With PBEsol, we obtain for SrHfO3 in P4/mbm a formation energy from the elements of -3.47 eV/atom. When SrHfO3 (Pnma) is measured, the formation enthalpy is -426.26 kcal/mol (298 K).
Calculations on GaBNAs in No. 187 with PBE+D3(BJ) yield a formation energy from the elements of 0.17 eV/atom.
Calculations on ZrZnO₃ in No. 161 with LDA yield a formation energy from the elements of -2.85 eV/atom.
With PET-OMat-S (machine-learned potential), we obtain for AlGaInSb₃ in No. 156 a formation energy from the elements of -0.12 eV/atom.
Calculations on Li4SrSe2I2 in P4/mmm with RPBE yield a formation energy from the elements of -1.39 eV/atom.
Calculations on BiLaK in No. 139 with MACE-MPA-0 (machine-learned potential) yield a formation energy from the elements of -0.58 eV/atom.
Calculations on Sn2HfRuO6 in P4/mmm with PBEsol yield a formation energy from the elements of -1.68 eV/atom.
With r2SCAN, we obtain for BZrN₂Cl in No. 119 a formation energy from the elements of -1.36 eV/atom.
Calculations on SbVSe₄ in No. 187 with LDA (remark: doubtful: it includes the strain energy of another functional's geometry) yield a formation energy from the elements of -0.24 eV/atom.
Calculations on ordered Ga₀.₅Al₀.₅P₀.₅Sb₀.₅ in No. 24 with PBE yield a formation energy from the elements of -0.27 eV/atom.
Calculations on Zn₂Li₃SbO₆ in No. 12 with r2SCAN (remark: doubtful: it includes the strain energy of another functional's geometry) yield a formation energy from the elements of -1.93 eV/atom.
Calculations on HgSiN₂ in No. 187 with LDA (remark: doubtful: it includes the strain energy of another functional's geometry) yield a formation energy from the elements of 0.89 eV/atom.
Calculations on In2AlP3 in I-4m2 with PBEsol yield a formation energy from the elements of -0.32 eV/atom.
With LDA, we obtain for ordered InTe₀.₅Se₀.₅ in No. 160 a formation energy from the elements of -0.39 eV/atom.
Calculations on Pt₅W₂Ta₃ in No. 123 with WC yield a formation energy from the elements of -0.46 eV/atom.
Calculations on ordered Ga₀.₅Al₀.₅As₀.₅Sb₀.₅ in No. 160 with PBEsol yield a formation energy from the elements of -0.23 eV/atom.
With LDA, we obtain for AlB₃N₂As₂ in No. 25 (remark: doubtful: it includes the strain energy of another functional's geometry) a formation energy from the elements of -0.06 eV/atom.
With PBE, we obtain for PbBaAsI in No. 25 a formation energy from the elements of -0.74 eV/atom.
Calculations on KCu₂Se₂ in No. 139 with PET-OMat-S (machine-learned potential) yield a formation energy from the elements of -0.54 eV/atom.
Calculations on WCoSr₂S₆ in No. 225 with PBE yield a formation energy from the elements of -0.84 eV/atom.
Calculations on AlGa₂PAs₂ in No. 6 with r2SCAN yield a formation energy from the elements of -0.54 eV/atom.
With PBE+D3(BJ), we obtain for PtHfSe₄ in No. 164 a formation energy from the elements of -0.85 eV/atom.
With PET-OMat-S (machine-learned potential), we obtain for Bi4Se3 in R-3m a formation energy from the elements of -0.25 eV/atom.
With PBE, we obtain for ordered Zr₀.₅Ti₀.₅Si in No. 187 a formation energy from the elements of -0.67 eV/atom.
With PBE, we obtain for NbTa₂C₃ in No. 174 (remark: doubtful: it includes the strain energy of another functional's geometry) a formation energy from the elements of -0.13 eV/atom.
With vdW-DF, we obtain for ordered PbS₀.₅Se₀.₅ in No. 129 a formation energy from the elements of -0.72 eV/atom.
With PBEsol, we obtain for RuTiPb₂O₆ in No. 87 a formation energy from the elements of -1.74 eV/atom.
With r2SCAN+rVV10, we obtain for ordered Sc₀.₈Ga₀.₂N in No. 71 a formation energy from the elements of -1.83 eV/atom.
Calculations on AlB₅N₄As₂ in No. 8 with PBEsol yield a formation energy from the elements of -0.38 eV/atom.
With r2SCAN, we obtain for Al₂W in No. 225 a formation energy from the elements of 0.70 eV/atom.
With PBEsol, we obtain for RbNbSe3 in Amm2 a formation energy from the elements of -0.81 eV/atom.
Calculations on Cu₉CoPt₂ in No. 123 with PW91 yield a formation energy from the elements of -0.03 eV/atom.